First-principles data

According to LAK ΔSCF on r2SCAN geometries, an In atom (with a share of the trapped electrons; neighbours O at 2.13, 2.14, 2.17 and 2.19 Å; nearest metal In at 2.72 Å; 1.77 Å from the defect) at an O vacancy (charge 0; the missing O was bonded to 3 In; nearest metals In at 1.8 Å, In at 2.0 Å, In at 2.5 Å, Zn at 3.4 Å and Ga at 3.5 Å) in amorphous In-Ga-Zn oxide (In:Ga:Zn = 2:3:1) (remark: not checked against measurements; a learned potential made the glass) has a core-electron binding energy shift ΔCEBE of In 3d from the In mean in the defect-free film of -0.17 eV. According to LAK ΔSCF on r2SCAN geometries, an In atom (with a share of the trapped electrons; neighbours O at 2.17, 2.25, 2.26 and 2.42 Å; nearest metal Zn at 2.65 Å; 3.68 Å from the defect) at an O vacancy holding one H (charge -1; as H on metal; the missing O was bonded to 3 In and 1 Zn; nearest metals In at 2.0 Å, In at 2.1 Å, Zn at 2.4 Å, Zn at 3.2 Å and Zn at 3.2 Å) in a-InGaZnO (In:Ga:Zn = 2:1:3) (remark: not checked against measurements; a learned potential made the glass; it may ionize in a larger cell; metals trap two of the electrons, and in HSE06 such forms are almost never as stable as charge +1; includes a lasting rearrangement of the glass; without the cell's charged background, about 0.2 eV higher per unit of positive charge) has a core-electron binding energy shift ΔCEBE of In 3d from the In mean in the defect-free film of -0.61 eV. At the r2SCAN ΔSCF on HSE06 geometries level, an In atom (bonded to 5 O at 2.11 to 2.34 Å; 2.8 Å from the defect's centre; 3.4 Å into the amorphous In2O3 from the interface) at an O vacancy with 2 N in place of 2 O beside it (charge +5; spin moment 1 μB; 0.7 Å into the amorphous In2O3 from the interface) in a stack of amorphous HfO2 on amorphous In2O3 (remark: atoms' shifts narrowly missed their lab check; one small model of the interface; the mean of any spin-split line; includes a wider rearrangement of the stack; an unsure alignment; atoms move off their sites; the defect has rebonded away from its first site) shows an In 3d XPS peak shift toward higher binding energy from the average position inside the amorphous In2O3 before the defect is introduced of 0.73 eV. According to HSE06 ΔSCF on r2SCAN geometries, an In atom (neighbours O at 2.09, 2.09, 2.13, 2.15, 2.29 and 2.48 Å; nearest metal Zn at 2.98 Å; 3.23 Å from the defect) at interstitial H (charge +1; as a hydroxyl; nearest metals In at 2.7 Å, Zn at 2.7 Å, Zn at 2.8 Å, In at 2.8 Å and In at 2.9 Å) in a-InGaZnO (In:Ga:Zn = 4:1:1) (remark: not checked against measurements; a learned potential made the glass; without the cell's charged background, about 0.2 eV higher per unit of positive charge) has a core-electron binding energy shift ΔCEBE of In 3d from the In mean in the defect-free film of -0.02 eV. According to LAK ΔSCF on r2SCAN geometries, an In atom (with a share of the trapped electrons; neighbours O at 2.17, 2.20, 2.23, 2.24 and 2.24 Å; nearest metal Zn at 3.17 Å; 2.1 Å from the defect) at an O vacancy (charge 0; the missing O was bonded to 2 In and 2 Zn; nearest metals Zn at 1.7 Å, In at 2.1 Å, In at 2.1 Å, Zn at 2.7 Å and Zn at 3.3 Å) in In-Zn-O in the amorphous phase (In:Zn at. ratio 1:2) (remark: not checked against measurements; a learned potential made the glass; it may ionize in a larger cell) has a core-electron binding energy shift ΔCEBE of In 3d from the In mean in the defect-free film of -0.08 eV. According to LAK ΔSCF on r2SCAN geometries, an In atom (neighbours O at 2.07, 2.08, 2.35 and 2.41 Å; H at 1.81 Å; nearest metal In at 3.22 Å; 1.81 Å from the defect) at an O vacancy with one H 2.8 Å away (charge -1; as H on metal; the missing O was bonded to 2 In and 1 Zn; the metals nearest to the vacant site are In at 1.8 Å, Zn at 1.9 Å, In at 2.5 Å, Zn at 2.7 Å and In at 3.6 Å) in In-Zn-O in the amorphous phase (In:Zn at. ratio 5:1) (remark: not checked against measurements; a learned potential made the glass; it may ionize in a larger cell; metals trap two of the electrons, and in HSE06 such forms are almost never as stable as charge +1; without the cell's charged background, about 0.2 eV higher per unit of positive charge) has a core-electron binding energy shift ΔCEBE of In 3d from the In mean in the defect-free film of 0.05 eV. At the PBEsol ΔSCF on r2SCAN geometries level, C on P's site next to Sn on In's site in zinc-blende InP (F-43m) (charge 0, atom: In with 1 C at 2.27 Å and 3 P at 2.59 to 2.60 Å, 2.3 Å from the defect) (remark: such values missed their lab check, which had only other elements; one k-point can split like atoms by about 0.3 eV) shows an In 3d XPS chemical shift relative to the defect-free host of -0.12 eV. At the LAK ΔSCF on r2SCAN geometries level, an In atom (with a share of the trapped electrons; neighbours O at 2.12, 2.15 and 2.20 Å; nearest metal Zn at 2.73 Å; 4.56 Å from the defect) at interstitial H (charge -1; as a hydroxyl; nearest metals Zn at 2.4 Å, Zn at 2.6 Å, Zn at 2.7 Å, Zn at 2.9 Å and Zn at 3.0 Å) in In-Zn-O in the amorphous phase (In:Zn at. ratio 1:5) (remark: not checked against measurements; a learned potential made the glass; it may ionize in a larger cell; metals trap two of the electrons, and in HSE06 such forms are almost never as stable as charge +1; without the cell's charged background, about 0.2 eV higher per unit of positive charge) shows a core-electron binding energy shift ΔCEBE of In 3d from the In mean in the defect-free film of -1.00 eV. According to r2SCAN ΔSCF, an In atom (with a share of the trapped electrons; neighbours O at 2.15, 2.20, 2.20, 2.27 and 2.37 Å; nearest metal In at 2.82 Å; 2.1 Å from the defect) at an O vacancy with one H 2.6 Å away (charge -1; as H on metal; the missing O was bonded to 4 In; the metals nearest to the vacant site are In at 1.8 Å, In at 2.1 Å, In at 2.3 Å, In at 3.0 Å and In at 3.9 Å) in In2O3 with an amorphous structure (remark: not checked against measurements; a learned potential made the glass; it may ionize in a larger cell; metals trap two of the electrons, and in HSE06 such forms are almost never as stable as charge +1; without the cell's charged background, about 0.2 eV higher per unit of positive charge) has a core-electron binding energy shift ΔCEBE of In 3d from the In mean in the defect-free film of -0.10 eV. According to r2SCAN ΔSCF, a metal with a share of the trapped electrons at an O vacancy holding one H (charge -1; with two electrons trapped on metals) in a-InGaZnO (In:Ga:Zn = 2:1:1) (remark: not checked against measurements; a learned potential made the glass; without the cell's charged background, about 0.2 eV higher per unit of positive charge; most sites may ionize in a larger cell; some sites aren't minima in HSE06; some sites include a lasting rearrangement of the glass; most sites are probably less stable than at charge +1) has a lower end of the range of In 3d binding-energy shifts ΔEb at 33 In sites (zero at the In mean of the film without defects) of -0.81 eV, a ΔBE(In 3d) relative to the In mean in the defect-free film (max of 33 In sites) of 0.03 eV, an In 3d core-level shift (CLS) averaged over the 8 sites with 3 O as bonded neighbours and referenced to the mean In binding energy in the defect-free film of -0.50 eV, an In 3d core-level shift (CLS) averaged over the 14 sites with 4 O as bonded neighbours and referenced to the mean In binding energy in the defect-free film of -0.45 eV, an In 3d core-level binding energy shift relative to the In average in the defect-free film, averaged over the 3 sites bonded to 4 O and 1 H of -0.31 eV and an In 3d core-level shift (CLS) averaged over the 5 sites with 5 O as bonded neighbours and referenced to the mean In binding energy in the defect-free film of -0.61 eV. According to r2SCAN ΔSCF, a metal with a share of the trapped electrons at an O vacancy holding one H (charge -1; with two electrons trapped on metals) in amorphous In-Ga oxide (In:Ga = 3:1) (remark: not checked against measurements; a learned potential made the glass; without the cell's charged background, about 0.2 eV higher per unit of positive charge; most sites may ionize in a larger cell; some sites aren't minima in HSE06; some sites include a lasting rearrangement of the glass; most sites are probably less stable than at charge +1) has an In 3d core-level shift (CLS) averaged over the 3 sites with 3 O as bonded neighbours and referenced to the mean In binding energy in the defect-free film of -0.37 eV, an In 3d core-level shift (CLS) averaged over the 14 sites with 4 O as bonded neighbours and referenced to the mean In binding energy in the defect-free film of -0.53 eV and an In 3d core-level shift (CLS) averaged over the 6 sites with 5 O as bonded neighbours and referenced to the mean In binding energy in the defect-free film of -0.42 eV. At the HSE06 ΔSCF on r2SCAN geometries level, a metal with a share of the trapped electrons at an O vacancy (charge 0) in a-InGaZnO (In:Ga:Zn = 3:2:1) (remark: not checked against measurements; a learned potential made the glass; some sites may ionize in a larger cell; some sites aren't minima in HSE06; some sites include a lasting rearrangement of the glass) shows an In 3d core-level shift (CLS) averaged over the 9 sites with 5 O as bonded neighbours and referenced to the mean In binding energy in the defect-free film of -0.45 eV.